Calculated properties

HSE06 with spin-orbit coupling predicts that In2SnSe4 (space group Pnma) has an excess of the least direct gap over the band gap by HSE06 with spin-orbit coupling of 0.25 eV and a narrowing of HSE06's band gap by spin-orbit coupling of 0.03 eV.

r2SCAN predicts that the (01$\bar{1}$5) surface plane of Ba$_{2}$Nb$_{15}$O$_{32}$ (space group R$\bar{3}$) has a surface energy of 1.26 J/m2.

r²SCAN+rVV10 predicts that Sc$_{5}$PS$_{4}$ (space group Immm) has a net magnetic moment of 0.00 μB/atom.

r2SCAN predicts that Ba2InO4 (space group I4/mmm) has a formation energy of -2.28 eV/atom.

r2SCAN gives the (10$\bar{1}$1) surface plane of C14 zirconium dialuminide (space group P6$_{3}$/mmc) a surface energy of 1.82 J/m2.

B3LYP predicts that Zn16Ga7BO16N8 (space group Pm) has a net magnetic moment of 0.00 μB/atom.

RPBE predicts that the (11$\bar{2}$0) surface plane of Ba$_{12}$CaAu$_{7}$ (space group R$\bar{3}$) (remark: on (11−20), next to Ba) has an energy of H2's fragments side by side in RPBE of -0.44 eV.

r2SCAN gives MgIn$_{2}$SnAs$_{4}$H (space group Cm) (no spin) a formation energy of -0.29 eV/atom.

r2SCAN gives Ruddlesden-Popper Ba$_{2}$ZrO$_{4}$ a computed band gap of 3.61 eV.

r2SCAN gives NbCo$_{47}$Ga$_{16}$ (space group Fmm2) a net magnetic moment of 1.22 μB/atom.

r2SCAN predicts that a neutral Cd monovacancy in CuCd$_{2}$InSe$_{4}$ (space group I$\bar{4}$2m) has a change of the net moment by a vacancy of 0.00 μB.

r2SCAN gives BaCu2Ge (space group P63/mmc) a volume of 22.1 Å³/atom.